DFT results

| formula | space group | system | method | remark | result |
|---|---|---|---|---|---|
| K2CuAs | Cmcm | biaxially strained by -1.5% in the (001) plane | PBE | - | softest optical mode frequency at q = 0 (negative if unstable) 60.73 1/cm |
| BC2P | P2221 | -1.2% uniaxial strain along [100] | PBE0@PBE | - | computed VBM–CBM gap 2.38 eV |
| ZnHfO3 | R3c | - | PBE | without LO-TO splitting | highest-frequency Γ mode without LO–TO splitting 737 1/cm |
| Al2B4N5P | Cm | under an applied pressure of 1 GPa | rVV10 | - | computed VBM–CBM gap 0.00 eV |
| alpha′-Ag3In | - | under an applied pressure of 5 GPa | CHGNet 0.3.0 (machine-learned potential) | without LO-TO splitting | highest-frequency Γ mode without LO–TO splitting 132 1/cm |
| ZnSnPAs | I212121 | - | PBE | - | atomic volume 24.7 Å³ per atom |
| Fe4O5 | Cmcm | - | PBEsol | not the ground state | total magnetic moment per atom 1.90 μB per atom |
| Sr2SnNbO6 | P4/mmm | - | PBE | - | DOS near E_F (about ±0.2 eV) 0.396 states/eV per atom |
| Sn3GeO8 | Pmmm | shear strain of +0.75% between the [001] and [010] directions | PBE | - | computed smallest valence-to-conduction band gap at the same k-point 0.449 eV |
| Mo2SSe3 | P-6m2 | -1.5% equibiaxial strain in (0001), other strain components zero | SCAN | - | directional harmonic mean hole mass ⟨1/m_h*⟩⁻¹ 1.214 m_0 |
| LiBiPb2O6 | P4/mmm | - | PBE | - | crystal density 7.858 g/cm³; average nearest-neighbor distance 2.294 Å; unit-cell parameter a 4.213 Å; c 8.647 Å; ⟨d_NN⟩ (Pb site, 6-fold coordination) 2.156 Å |
| TiMoN2O2 | C2/m | +1% equibiaxial strain in (010), other strain components zero | PBE | - | directional harmonic mean hole mass ⟨1/m_h*⟩⁻¹ 1.691 m_0; strain energy 3.016 meV per atom; avg. in-plane stress (+ = tension) 3.645 GPa |
| Hf2N2S | P63/mmc | - | PBEsol | - | static ε_r 20.1 |
| AlB3N4 | P-43m | +4.5% strain applied along the [111] axis | PBEsol+D3(BJ) | - | atomic volume 7.1 Å³ per atom |
| MgZnTe2 | R3m | - | PBEsol | - | crystal density 4.698 g/cm³; average nearest-neighbor distance 2.666 Å; unit-cell parameter a 4.399 Å; c 21.82 Å; ⟨d_NN⟩ (Mg site, 4-fold coordination) 2.754 Å |
| chalcopyrite lithium thioindate | - | - | PET-OMat-S (machine-learned potential) | - | E_form -0.96 eV per atom |